| Formula | Space group | Case | Theory | Remark | Specific surface energy [J m-2] |
|---|---|---|---|---|---|
| (10$\bar{1}$3) Ni2In-type dicobalt germanide surface | - | - | r²SCAN | perhaps lowered by a distortion | 1.47 |
| (2$\bar{1}$0) triclinic Zr$_{15}$RuO$_{32}$ surface | P1, no. 1 | - | r²SCAN | - | 1.25 |
| (11$\bar{1}$) monoclinic Mg$_{15}$WSi$_{16}$O$_{48}$ surface | Cm, no. 8 | - | r²SCAN | - | 1.00 |
| (11$\bar{2}$2) hexagonal LaHgGa surface | P$\bar{6}$m2, no. 187 | - | r²SCAN | - | 0.81 |
| (010) monoclinic YAuTe$_{2}$ surface | Cm, no. 8 | - | r²SCAN | - | 0.53 |
| (100) cubic NaPaO$_{3}$ surface | Pm$\bar{3}$m, no. 221 | - | r2SCAN+rVV10 | may be polar | 1.55 |
| ScHf3O | Pm-3m | (221) surface | r²SCAN | - | 1.75 |
| (001) monoclinic Eu$_{11}$Zn$_{6}$Sb$_{12}$ surface | C2/m, no. 12 | - | r2SCAN+rVV10 | - | 0.66 |
| InAl2P3 | Imm2 | (100) surface | r²SCAN | - | 0.91 |
| La3Mn2Sb3O14 | R-3m | (21-31) surface | r²SCAN | may be polar | 1.03 |
| Bi14Mo5O36 | C2 | (100) surface | r²SCAN | - | 0.43 |
| (107) tetragonal Ti$_{3}$Nb$_{2}$ surface | I4/mmm, no. 139 | - | r2SCAN+rVV10 | - | 2.15 |